Computed values

Compound, Case, Functional, Remark, Result
excess Rh atom in non-crystalline Ti42C17N41, "relaxed from the largest voids, mean over sites", DFT-r2SCAN, a learned potential made the glass, Bader charge of Rh (at the easiest hop's saddle) -0.03 e; Bader volume of Rh (at the easiest hop's saddle) 18.5 Å³; magnetic moment of Rh (at the easiest hop's saddle) 0.0 μB; distance from Rh to its nearest atom (at the easiest hop's saddle) 2.03 Å
the reaction CH3NCC(CH2)O* → CH3NC* + CH2CO* on Ni-terminated δ-Ni2Si(100) (axes b < a < c), -, RPBE//rev-vdW-DF2, -, activation barrier from the adsorbed reactant 0.51 eV
a-HfO2 (6.7 OH/nm²), "reaction O-H* + Ru(EtCp)(NC4H4) → O-Ru(EtCp)* + pyrrole (Ru(EtCp)(NC4H4) = (ethylcyclopentadienyl)(pyrrolyl)ruthenium), 1.19 nm² cell", r2SCAN+rVV10, not checked against measurements; one patch of a glass that a learned potential made, "reaction energy (from the separated reactants to the adsorbed products) -0.24 eV; reaction energy (from the separated reactants to the separated products) 0.43 eV; reaction energy (from the separated reactants to the separated products, with the surface annealed) 0.24 eV; desorption energy of the gaseous product 0.67 eV"
amorphous InGaZnO4 of low density (4.75 g/cm³), "O atom (bonded to 3 In and 1 Ga at 1.88 to 2.64 Å), defect-free, quenched sample 6", r2SCAN with semicore states, such values missed their lab check; a learned potential made the glass, quadrupole coupling C_Q of ¹⁷O 1.33 MHz